Calculated properties

Calculations on bis(ethylcyclopentadienyl)ruthenium adsorbed on a full inhibitor layer of acetylacetone (enol) (bound by Hacac + OH* → C5H7O2* + H2O; 3.0 per nm²), less one molecule per cell, on hydroxylated monoclinic ZrO2(-111) facet bearing 4.5 bridging OH groups per square nanometer (A = 1.33 nm², P = 10 Pa) with transition-state theory on rev-vdW-DF2//r²SCAN+rVV10 (remark: not checked against measurements; the reference layer relaxed to a lower form; with estimated vibrations) yield a log10 of the equilibrium site occupancy (fraction of sites) by the intact molecule at 250 °C, neglecting reactions of -8.0.
Calculations on an O vacancy decorated with 2 F near the interface of amorphous SiO2 on amorphous InGaZnO4 (model no. 2) (d_int = 0.5 Å (in a-InGaZnO4, from interface #1)) with r²SCAN (remark: one site in one model; shallow levels aren't counted) yield a stable charge state q for any E_F in the a-InGaZnO4 gap of 0.00 e.
Calculations on Zr_Au at the (111) intrinsic stacking fault in Au in Fm-3m (referenced to the corresponding site in the bulk crystal) with PBEsol on rescaled r²SCAN geometries (VASP) (remark: not checked against measurements) yield an E_seg (hexagonal stacking, 1.2 Å from the fault midplane) of 0.030 eV and an E_site at d = 3.6 Å from the fault center (cubic layer) of -0.001 eV.
With GGA-PBEsol, we obtain for the band of the rock of SiH3 bonded to Si (mixed with the motion of the slab's own bonds; 2 modes per cell) at the reacting site after the step SiH4(g) → SiH3* + H* (at the two atoms of one dimer (bare Si and bare Si)) on clean Si0.25Ge0.75(001)-2×1 (2.5 nm² cell) (remark: not checked against measurements; the product may have lower forms; rough, from few k-points) an infrared band strength per cell, summed over the two in-plane axes of 62 km/mol.
Calculations on monoclinic (P21/c) HfO2 with Gd on 3.12% of the cation sites and F on 1.56% of the anion sites (stress-free, one quasi-random Hf31GdO63F cell) with r²SCAN+rVV10 (remark: not checked against measurements; 4f levels left out) yield a computed band gap (counting any defect levels) of 4.61 eV.
Calculations on the third intermediate in the aqueous cleavage of the Si-N bond of Si(NH2)(OH)2-NH2 (a cluster model of silicon nitride) by F⁻ (3 further explicit waters, etchant at 1 mol/L, associative path; at this point: adduct) with B3LYP-D4/C-PCM yield a Si(central)–N(leaving) bond length of 2.066 Å, a d(Si–F) of the new bond of 1.738 Å and a ∠(new bond, bond to LG) of 172 deg.
Calculations on Si3Ge (P-4m2) with In on 2.08% of the Si sites (7.5×10²⁰ cm⁻³) (ordered alloy, periodic array of neutral dopants, site beside 2 Si and 2 Ge, at the undoped r2SCAN lattice, site symmetry mm2, no spin-orbit coupling) with LAK on r²SCAN geometries (remark: the same calculation in HSE06 missed its lab check; another form is close in energy, and other methods may prefer it) yield a computed Δ(E_C − E_V) of the pristine host with the same density p of jellium-compensated holes of 0.015 eV, a m*_h,opt of the undoped host at matched carrier density with jellium compensation of 0.360 m₀ and an unscreened plasmon energy of the undoped host at matched hole density in a homogeneous neutralizing background of 1.70 eV.
Calculations on SiH3N(CH3)2 adsorbed on CsCl-type RuSi(110) with Ru/Si termination with detailed balance with unit sticking on r²SCAN+rVV10//rev-vdW-DF2 (remark: the same calculation in rev-vdW-DF2 missed its lab check on binding energies) yield a lg(k_des/s⁻¹) at T = 200 °C of -5.4, a lg(k_des/s⁻¹) at T = 300 °C of -1.2 and a lg(k_des/s⁻¹) at T = 400 °C of 1.8.
With B2GP-PLYP-D3(BJ)//ωB97X-D3(BJ), we obtain for the gas-phase dissociation HfCpMe3 → HfMe3 + Cp (remark: not checked against measurements) a 0 K bond dissociation energy of 4.89 eV.
With r²SCAN, we obtain for polar orthorhombic (Pca21) HfO2 with Sn on 12.5% of the cation sites (stress-free, one quasi-random Hf28Sn4O64 cell, single domain, axis 1 the long one and 3 along the polarization as counted from fluorite) (remark: not checked against measurements) a piezoelectric stress constant e33 of -2.12 C m⁻², a piezoelectric stress constant e31 of -3.44 C m⁻², a piezoelectric stress constant e32 of -1.95 C m⁻², a piezoelectric stress constant e15 of -0.52 C m⁻² and a piezoelectric stress constant e24 of 0.39 C m⁻².
Calculations on Si(OEt)4 adsorbed on bare Si(100), with buckled dimers (p(2×2)) (molecular adsorption, coverage 0.85 nm⁻²) with r²SCAN+rVV10 (remark: at best metastable, as a reacted form is lower in r2SCAN+rVV10) yield a shortest O_ads–Si_surf bond distance of 1.87 Å, a largest change in d(Si–O) from the free to the adsorbed molecule of 0.096 Å, a largest change in d(C–O) from the free to the adsorbed molecule of 0.074 Å and a largest Δd(C-C) on adsorption of -0.012 Å.
With LAK on r²SCAN geometries, we obtain for a Zn atom (bonded to 5 O; 3.36 Å from the defect) at interstitial H (charge -1; as H on metal; nearest metals In at 1.7 Å, Ga at 2.5 Å, Ga at 2.6 Å, Ga at 3.3 Å and Ga at 3.3 Å) in amorphous 2:2:1 indium-gallium-zinc oxide (remark: such values missed their lab check; a learned potential made the glass; the structure isn't a minimum in HSE06; usually not the lowest form at this charge) a ⁶⁷Zn quadrupolar coupling constant C_Q of 9.1 MHz.